Within r²SCAN+U, La₂Cu₂O₅ (C2/c) is found to have a shortest Cu–O bond length of 1.88 Å and a shortest La–O bond length of 2.37 Å.
Within r2SCAN, ScWIr₆ (P4/mmm) is found to have a shortest Ir–Ir distance of 2.68 Å, a shortest W–Ir bond length of 2.71 Å and a shortest Sc–Ir bond length of 2.75 Å.
MgAg₆Al₂ (P4₂/mnm) was studied in r2SCAN, where its shortest Ag–Al bond length equals 2.74 Å and its shortest Mg–Ag bond length equals 2.76 Å.
Within r2SCAN, Ca2Rh3Sb (R-3m) is found to have a shortest Rh–Sb bond length of 2.64 Å and a shortest Ca–Rh bond length of 3.05 Å.
Sr2Pt4ZnSi3 (P-4m2) was studied in r2SCAN, where its shortest Pt–Si bond length equals 2.42 Å, its shortest Pt–Zn bond length equals 2.53 Å and its shortest Sr–Zn bond length equals 3.26 Å.
Ba2Pd4InAs3 (P-4m2) was studied in r2SCAN, where its shortest Pd–As bond length equals 2.58 Å, its shortest Pd–In bond length equals 2.69 Å and its shortest Ba–Pd bond length equals 3.41 Å.
Cs₂CuPuI₆ (C2/m) was studied in r²SCAN+rVV10, where its shortest Cu–I bond length equals 2.52 Å, its shortest Pu–I bond length equals 3.07 Å and its shortest Cs–I bond length equals 3.91 Å.
Within r2SCAN, ordered Au₃In₀.₅Al₀.₅ (C2/m) is found to have a shortest Au–Al bond length of 2.60 Å and a shortest Au–In bond length of 2.89 Å.
Within r²SCAN+rVV10, K₃Cu₂Cl₆ (Immm) is found to have a shortest Cu–Cl bond length of 2.37 Å and a shortest K–Cl bond length of 3.09 Å.
Within r2SCAN, Ba₈PdPt₂In (P2/m) is found to have a shortest Ba–Pd bond length of 3.13 Å, a shortest Ba–Pt bond length of 3.13 Å and a shortest Ba–In bond length of 3.45 Å.
Sr6TeSe2S3 (C2/m) was studied in r²SCAN+rVV10, where its shortest Sr–S bond length equals 2.99 Å, its shortest Sr–Se bond length equals 3.11 Å and its shortest Sr–Te bond length equals 3.21 Å.
Fe₄PdPt₅ (P4/mmm) was studied in r2SCAN, where its shortest Fe–Pt bond length equals 2.64 Å and its shortest Pd–Pd distance equals 2.74 Å.
Within r2SCAN, Ti₃Nb₂Rh₂ (I4/mmm) is found to have a shortest Ti–Rh bond length of 2.68 Å and a shortest Nb–Nb distance of 2.78 Å.
LaPd10Pt2 (Fmmm) was studied in r2SCAN, where its shortest Pd–Pd distance equals 2.63 Å, its shortest Pt–Pt distance equals 2.63 Å and its shortest La–Pd bond length equals 3.17 Å.
BaAg2OsBr8 (P-1) was studied in r²SCAN+rVV10, where its shortest Os–Br bond length equals 2.45 Å, its shortest Ag–Br bond length equals 2.79 Å and its shortest Ba–Br bond length equals 3.22 Å.
FeTaTe₅ (Cmcm) was studied in r²SCAN+rVV10, where its shortest Fe–Te bond length equals 2.60 Å and its shortest Ta–Te bond length equals 2.80 Å.